Calculated properties

We ran r²SCAN on O at a vacancy of Pt near Pt on Al's site in Pt2Al3 (space group P-3m1) (replacing one 1a Al atom) (remark: not checked against measurements) and found that its formation energy referenced to interstitial O beside a vacancy on the 1an Al site is -0.59 eV. When S trapped at a vacancy in Ti (space group P63/mmc) (vacancies in equilibrium, under 1 bar of S2, if no compound forms) is calculated with RPBE on rescaled r2SCAN geometries (remark: not checked against measurements; beyond the dilute limit, so only a formal value), the log10 of the sulfur solubility (atoms per host atom) at 100 °C is 12.7, the log10 of the sulfur solubility (atoms per host atom) at 400 °C is 5.2 and the log10 of the sulfur solubility (atoms per host atom) at 800 °C is 1.8. We ran HSE on Mg_B–Mg_B in h-BN (at the measured lattice, charge -1, spin 1/2, about C1 symmetry, nucleus: Mg with 4 N at 1.92 to 2.27 Å, part of the defect, 1.92 Å from the atom with the most spin) (remark: this charge is never the stable one) and found that its Voronoi atomic spin population ρ is 0.015 electrons, its N_s↑ − N_s↓ in the atom's PAW sphere is -0.001 electrons, its p-projected spin magnetization within the atom's PAW sphere is 0.005 electrons and its N_d↑ − N_d↓ in the atom's PAW sphere is 0.005 electrons. When the reaction GaEt3 → GaEt2* + Et* (dissociative adsorption) on adsorbate-free monoclinic HfO2(-111) (A = 1.31 nm² per surface cell) is calculated with rev-vdW-DF2//r2SCAN+rVV10 (remark: not checked against measurements), the adsorption energy before reaction, E(adsorbed) − E(separated) is -1.45 eV, the reaction energy relative to the separated reactants is -1.04 eV and the product energy referenced to the separated reactants, at the energetically preferred site found is -1.24 eV. When the step HCOOH* → HCOO* + H* on hfac-precovered Rh(211) (1.7 hfac/nm²) (1.78 nm² cell, hfac: hexafluoroacetylacetonate) is calculated with rev-vdW-DF2 (remark: this method missed its lab check on clean surfaces' barriers; the layer has a lower arrangement that the search missed; the search may have missed a lower arrangement of the layer; any barrier to entering the layer is left out), the TS energy vs. gas-phase reactant is -0.58 eV. We ran RPBE on interstitial O next to a vacancy of Al in Al4Ca (space group I4/mmm) (vacancy on the 4d Al site) (remark: not checked against measurements) and found that its relative formation energy of O (most stable site = 0) under extreme Al-rich conditions, at which a native defect forms at no energy cost is 0.35 eV, its relative formation energy of O (most stable site = 0) under extreme Ca-rich conditions, at which a native defect forms at no energy cost is 0.00 eV and its formation energy relative to the most stable O site, at the midpoint of the chemical potential range is 0.03 eV. When the ligand transfer O* + CF4 → O-CF3* + F*, which hands F to a top Si atom (originally bonded to 4 O) on amorphous SiO2 with a free OH coverage of 1.4 per nm² (surface area of 1.45 nm² per cell) is calculated with transition-state theory on rev-vdW-DF2//r2SCAN+rVV10 (remark: not checked against measurements; a lower path may exist; one patch of a glass that a learned potential made; the site is in a strained three-membered ring; the surface is metastable, as it has a lower form), the log10(rate/s⁻¹) per free site, from the gas at 1 Torr and 150 °C is -31.5, the log10(rate/s⁻¹) per free site, from the gas at 1 Torr and 250 °C is -25.1, the log10(rate/s⁻¹) per free site, from the gas at 1 Torr and 350 °C is -20.8, the log10 k (k in s⁻¹) at 150 °C, starting from the adsorbed state is -23.0, the log10 k (k in s⁻¹) at 250 °C, starting from the adsorbed state is -16.4 and the log10 k (k in s⁻¹) at 350 °C, starting from the adsorbed state is -11.9. When interstitial hydrogen in low-density amorphous InGaZnO4 (5.53 g/cm³) (168-atom supercell, sample 2) is calculated with r2SCAN + transition-state theory (remark: a learned potential made the glass; the activation energy is too high, to judge by measurements), the log10 of the defect diffusion coefficient in cm²/s for charge state +1 at 100 °C is -18.6. When Mo((CH3)3CN)2(N(CH3)2)2 adsorbed on Mo(110) precovered with 4.6 CO per nm² (in-plane cell area 1.75 nm²) is calculated with optB88-vdW//rev-vdW-DF2 (remark: the same calculation in rev-vdW-DF2 missed its lab check on clean surfaces), the E_ad (negative = bound) is -5.01 eV and the E_ads − E_ads(clean surface), positive if weaker is -0.32 eV. When the reaction Cl* + H* → HCl(g) (recombinative desorption) at two bonded surface atoms (Ga-Cl and As-H) on otherwise bare GaAs(111)A-(2 × 2) surface (A = 1.66 nm² per surface cell) is calculated with transition-state theory on ωB97M-V//r2SCAN+rVV10 (remark: r2SCAN+rVV10 missed its lab check on barriers), the log10[k(400 °C)/s⁻¹] is 3.3, the log10[k(550 °C)/s⁻¹] is 5.1 and the log10[k(700 °C)/s⁻¹] is 6.3. When an Ir_Ga center in monoclinic Ga2O3 (Ga(oct) site, charge state 0, [defect] = 1 × 10²⁰ cm⁻³) is calculated with r2SCAN + T-matrix and Boltzmann transport (remark: this method missed its lab check; the longest shear waves are probably too slow), the average defect scattering rate of 1 THz phonons from the force-constant difference alone is 0.10 ns⁻¹. We ran r2SCAN+rVV10 on the reaction Si2H6(g) + H* → Si2H5* + H2(g) (exchange with a surface group; the molecule's Si atom gives one of its own H atoms to the leaving group, and takes the surface's) at a surface Sn atom next to Ge on H-terminated Ge(001)-(2×1) (A = 2.56 nm² per surface cell) (remark: not checked against measurements) and found that its activation barrier relative to the adsorbed state is 2.17 eV, its E_TS relative to separated reactants is 1.82 eV, its activation energy of the reverse reaction starting from the adsorbed products is 2.42 eV and its maximum uphill energy along the full pathway through desorption, from any state to any later one is 2.17 eV. We ran r2SCAN ΔSCF on r2SCAN+rVV10 geometries on a surface N atom (bonded to H and 3 Ti, and to Hf of the adsorbate; donating an H bond to Br; 0.1 Å above the adsorbate-free surface's top heavy atom; one of 3 alike) beside intact adsorbed HfBr4 on TiN(111), with a full layer of NH in the places of the next N (coverage 1.08 per nm²) (remark: its lab check passed, but had no case like this; an idealized termination) and found that its binding energy of the N 1s photoemission line (zero at the Fermi level, calibrated using one measured line) is 396.81 eV, its N 1s core-level shift with respect to the substrate line is -0.41 eV, its initial-state component of the N 1s binding energy shift with respect to the substrate line is -0.86 eV and its final-state component of the N 1s CLS (referenced to the substrate line) is 0.45 eV. When the band of the scissor of NH2 bonded to N and Ru (one mode per cell) at the reacting site after the step N2H4 → NHNH2* + H* (N2H4 dissociates at a bond to H) on adsorbate-free Ru(0001) (in-plane cell area of 1.0 nm²) is calculated with GGA-PBEsol (remark: not checked against measurements; the product may have lower forms), the IR intensity per cell with the field normal to the surface is 19 km/mol. We ran transition-state theory on HSE06-D3(BJ)//r2SCAN+rVV10 on the etch step (*Ge)(*Si)(*SiH)GeF + HF(g) + H2O(g) → (*Ge)(*SiH)GeF2 + *SiH + H2O(g) (HF breaking the Ge-Si back bond, with H2O as the proton's relay) on Si0.5Ge0.5(100)-(2×1), with one H on each dimer atom (at the Ge that starts bonded to F at 1.77, Si at 2.40, Si at 2.47 and Ge at 2.44 Å, whose 2.40 Å bond breaks, 1.22 nm² cell) (remark: r2SCAN+rVV10 missed its lab check on barriers; one random arrangement of the alloy) and found that its log₁₀ of the surface reaction rate constant k (s⁻¹) from the adsorbed state at 25 °C is -19.6, its log₁₀ of the surface reaction rate constant k (s⁻¹) from the adsorbed state at 250 °C is -6.3 and its log₁₀ of the surface reaction rate constant k (s⁻¹) from the adsorbed state at 600 °C is 0.8. We ran PBEsol on HSE06 geometries on a S_O center in monoclinic ZrO2 (space group P21/c, No. 14) (charge +3, spin 1/2, on the O site with 3 Zr at a mean 2.09 Å, about C1 symmetry, nucleus: O with 4 Zr at 2.12 to 2.31 Å, 2.89 Å from the atom with the most spin) (remark: this charge is never the stable one) and found that its isotropic ¹⁷O hyperfine constant A_iso is -4.01 MHz, its ¹⁷O anisotropic hfi parameter (A∥ − a)/2 is -4.02 MHz, its ¹⁷O quadrupole coupling constant is -0.72 MHz and its Voronoi atomic spin population ρ is 0.028 electrons. We ran r2SCAN+rVV10 on the etch step (*Ge)SiH3 → *GeH + SiH2(g) (SiH2 leaving) on Ge(111), with one H on each top Ge atom (1.25 nm² cell) (remark: this method missed its lab check on desorption) and found that its ΔE_rxn (to separated products) is 3.15 eV. We ran HSE06 ΔSCF on r2SCAN+rVV10 geometries on an F atom (bonded to Al of the surface; accepting an H bond from O) of reacted HF (split into F (on Al) and H2O (with OH from the slab, with no bond to the surface)) on hydroxyl-terminated alpha-Al2O3(0001) with 5.1 terminal and 5.1 bridging OH groups per square nanometer (surface coverage 0.73 nm⁻²) (remark: its lab check passed, but had no case like this; other products may be lower) and found that its E_B(F 1s) (adsorbate-free surface E_vac = 0, calibrated to one experimental line) is 690.98 eV. We ran PBEsol on r2SCAN geometries on Sc diffusion via vacancies in Ti2CN (space group I41/amd, No. 141) (ordered compound, not a random alloy, X_Ti–V_Ti pair (X = migrating atom)) (remark: the same calculation in r2SCAN missed its lab check) and found that its activation energy for diffusion with a frozen-in vacancy concentration is 4.62 eV. When the reaction Si-N + H2 → Si-H + H-N of one molecule with one Si-N bond in Si4O5N2 with an amorphous structure (for the bond with the lowest-energy transition state found) is calculated with PBE0-D3(BJ) on r2SCAN+rVV10 geometries (remark: barely checked against measurements; a learned potential made the glass; probably about 0.2 eV too low, to judge by coupled cluster on molecules), the activation energy E_a from the lowest-energy pre-reaction state at the bond is 0.90 eV. We ran PBEsol on HSE06 geometries on substitutional vanadium on the Ti site in anatase TiO2 (charge -1, spin 1, about C2v symmetry, nucleus: Ti with 6 O at 1.93 to 2.01 Å, 3.0 Å from the atom with the most spin, mean of 2 alike) (remark: hardly checked against measurements for such a metal) and found that its isotropic part of the ⁴⁷Ti hyperfine tensor is -2.29 MHz and its axial component of the ⁴⁷Ti hyperfine tensor, (A∥ − a_iso)/2 is -0.08 MHz. When an O atom (bonded to H and O, and to Si of the surface) of intact adsorbed H2O2 on bare β-Si3N4(0001) (coverage 0.67 per nm²) is calculated with HSE06 ΔSCF on r2SCAN+rVV10 geometries (remark: not checked against measurements; the surface is metastable, as it has a lower form; at best metastable, as a reacted form is lower; less sure, as electrons probably drifted into a level that the hole pulls down), the ΔBE(O 1s) vs. O bonded to H and O in H2O2(g) is 0.42 eV. When halite-structure MgO with 2 Nb plus 6 Li on the Mg sublattice, 16 formula units per cell (lowest arrangement found, stress-free, space group Fmmm, pseudocubic axes a ≤ b ≤ c, single domain at 0 K and fixed strain) is calculated with GGA-PBEsol (remark: not checked against measurements; r2SCAN+rVV10 misses the rise in permittivity seen in real (Be,Mg)O films), the large-signal permittivity along c over ±1 MV/cm is 16.3, the induced dipole moment per unit volume along c in a 1 MV/cm field is 1.36 μC cm⁻² and the energy-storage density W at E = 1 MV/cm (E ∥ c) is 0.68 J/cm³. When the gas-phase reaction between CrO2Cl2 and NH3 yielding the addition product Cr(NH2O)(OH)Cl2 is calculated with CCSD(T)//ωB97X-D3(BJ) (remark: not checked against measurements), the Δ_rH(298 K) is -9.6 kJ/mol. We ran RPBE//r2SCAN+rVV10 on the reaction Te (adatom) + P (top layer) → Te (top layer) + P (adatom) (incorporation of an adatom) on clean (110) surface of GaP (in-plane supercell area of 1.25 nm²) (remark: not checked against measurements) and found that its E_inc, negative when favourable is 0.25 eV. We ran RPBE//rev-vdW-DF2 on SiCl4* scission to SiCl3* + Cl* on Si-terminated NbSi2 (10-12) precovered by 9.1 Cl nm⁻² (in-plane cell area 1.53 nm²) (remark: the layer has a lower arrangement that the search missed; the barrier may be too high, as the path starts above the reactants' lowest state; the surface itself rearranges; counts from the reactant's rearranged layer; the top may be too high, as its layer is in a higher form than the reactant's; the search may have missed a lower arrangement of the layer; may include a further rebuilding of the surface; the barrier may be too low, as DFT didn't follow the whole path) and found that its TS energy vs. gas-phase reactant is 3.10 eV. When a single Bi adatom at a type-A step edge (square microfacet) of Pd(111) is calculated with transition-state theory on RPBE with PBEsol's prefactor (remark: the same calculation in r2SCAN+rVV10 missed its lab check on barriers; the slab's magnetism may be an artefact; only a scale, as the barrier is under 3 kT), the adatom jump rate per path on the terrace at 100 °C is 9.8e+10 s⁻¹, the adatom jump rate per path on the terrace at 250 °C is 2.1e+11 s⁻¹ and the adatom jump rate per path on the terrace at 400 °C is 3.3e+11 s⁻¹. When a Ga atom (bonded to 4 O; 2.71 Å from the defect) at an O vacancy with one H 3.7 Å away (charge -1; as H on metal; the missing O was bonded to 1 In, 1 Ga and 2 Zn; the metals nearest to the vacant site are Zn at 1.6 Å, In at 2.0 Å, In at 2.2 Å, Zn at 2.3 Å and Ga at 3.0 Å) in amorphous 4:2:3 indium-gallium-zinc oxide is calculated with r²SCAN (remark: not checked against measurements; a learned potential made the glass; it may ionize in a larger cell; metals trap two of the electrons, and in HSE06 such forms are almost never as stable as charge +1; without the cell's charged background, about 0.2 eV higher per unit of positive charge; with the core hole its sign may differ), the initial-state Ga 1s core-level binding energy shift relative to the Ga average in the defect-free film is 0.12 eV and the initial-state chemical shift of the Ga 1s XPS binding energy from the same atom's defect-free value is -0.14 eV. When OH adsorbed on (111)-oriented iridium after prior adsorption of 1.9 C₅H₅ groups per nm² (in-plane cell area 1.61 nm²) is calculated with rev-vdW-DF2 (remark: this method missed its lab check on clean surfaces; the layer has a lower arrangement that the search missed; the clean surface's cell may differ in width), the E_ads − E_ads(clean surface), positive if weaker is -0.09 eV. We ran LAK on r2SCAN geometries on an O atom (bonded to 3 Ga; 2.44 Å from the defect) at an O vacancy holding two H (charge +2; as one H on metal and a hydroxyl; the missing O was bonded to 3 Ga; nearest metals Ga at 1.9 Å, Ga at 2.2 Å, Ga at 2.3 Å, In at 3.5 Å and Ga at 3.7 Å) in amorphous In-Ga mixed oxide with a molar In-to-Ga ratio of 1:5 (remark: such values missed their lab check; a learned potential made the glass) and found that its ¹⁷O QCC (C_Q) is 4.36 MHz. When the gas-phase dissociative ionization e⁻ + Ti(OtBu)4 → Ti(OtBu)3 + OtBu⁺ (rearranged) + 2 e⁻ is calculated with r2SCAN-D4//ωB97X-D3(BJ) (remark: not checked against measurements), the minimum energy thermochemically required for the reaction at 0 K is 10.20 eV. When a 3-atom Bi cluster on bare TiC(100) (lowest heaped or upright form) is calculated with r2SCAN+rVV10, the d_min(Bi-Bi) in the cluster is 2.88 Å, the min. distance to a surface carbon atom is 2.30 Å, the cluster charge by Bader (QTAIM) partitioning is 0.22 e, the total Hirshfeld spin moment of the cluster is 0.0 μB and the adhesion energy relative to the free cluster frozen in its supported geometry (positive = bound) is 3.73 eV.